First-principles data

- gas-phase dissociative ionization e⁻ + Cr(acac)3 → Cr(acac)2 + acac⁺ (rearranged) + 2 e⁻, acac: acetylacetonato: ωB97M-V//ωB97X-D3(BJ) (remark: not checked against measurements) thermochemical threshold at 0 K 11.54 eV
- the gas-phase dissociative electron attachment e⁻ + AlH2Br → AlH2⁻ + Br: ωB97M-V//ωB97X-D3(BJ) (remark: not checked against measurements) thermochemical threshold at 0 K 3.32 eV